When the (110) surface of PdPtS2 (space group Pmm2) (15.1 Å film) is calculated with PBE (remark: doubtful: the gap is so narrow that the bands may be crossed or inverted), the calculated bandgap energy is 0.1 eV.
We ran PBE on Ni8Ag2Cu2Sn3Sb (space group I4/mmm, #139) and found that its density of states N(E) averaged over approximately EF ± 0.4 eV is 0.541 states/eV per atom.
We ran PBEsol on the wurtzite CdTe(10-10) surface (15.9 Å film) and found that its surface energy γ is 0.2 J m-2.
We ran PBE on the CsCl-type LaHg(110) surface (space group Pm-3m, #221) (8.3 Å film) and found that its electron work function is 3.2 eV.
When TiMoW2Fe8 (space group P3m1, #156) is calculated with PBE (remark: doubtful: it includes the strain energy of another functional's geometry), the formation energy from the elements is 0.0 eV per atom.
When a neutral antimony-site vacancy (V_{Sb}) in CuAl2-type CrSb2 (24-atom cell) is calculated with PBE, the mean outward relaxation of the nearest neighbours around the defect is 0.108 Å and the largest host-atom relaxation distance is 0.162 Å.
We ran PBE on a sheet of TiSnS4 and found that its lattice parameter a is 3.549 Å, its lattice parameter b is 6.300 Å, its average nearest-neighbor distance is 2.485 Å, its thickness t measured between outermost atomic centres is 2.905 Å and its average distance between S and its 3 nearest neighbours is 2.522 Å.
When cadmium substituting for aluminum (Cd_{Al}) (site 3 of 3) in ordered Al1.5Ga0.5O3 (space group R3, #146) (1 in 12) is calculated with PBEsol, the total spin magnetic moment of the cell is 1 μB and the largest atomic spin magnetic moment is 0.094 μB.
We ran PET-OMAD-S (machine-learned potential) on Na2Cd3Se4 (space group P-43m, #215) and found that its formation energy from the elements is -0.7 eV per atom.
When Bi substituting for Sn in SnSi5Ge6 (space group P3m1) (1 in 4) is calculated with r2SCAN+rVV10 (remark: doubtful: it includes the strain energy of another functional's geometry), the substitution energy is 1.1 eV.
We ran optB88-vdW on eta-AuSn4 (space group Ccce) and found that its density of states N(E) averaged over approximately EF ± 0.2 eV is 0.457 states/eV per atom.
When the GeSiN2O(010) surface (space group Cc, #9) (11.4 Å film) is calculated with HSE06@PBE, the E_vac − E_VBM is 7.5 eV.
We ran MACE-MPA-0 (machine-learned potential) on niobium substituting for zirconium (Nb_{Zr}) in ZrWC2 (space group R-3m, #166) (1 in 7) and found that its substitution energy is 1.0 eV.
When a neutral tungsten antisite on the molybdenum site (W_{Mo}) (site 2 of 2) in ordered W0.25Mo0.75Te2 (space group P-6m2, #187) (36-atom cell, from the pure elements) is calculated with r²SCAN (remark: doubtful: it includes the strain energy of another functional's geometry), the E_form is 0.6 eV.
When Cu3In2AlO6 (space group C2/m, #12) is calculated with PBEsol, the shortest interatomic distance is 1.800 Å.
We ran PBE+U on Ti2HfVO8 (space group Pm, #6) and found that its total magnetic moment per atom is 0.1 Bohr magnetons per atom.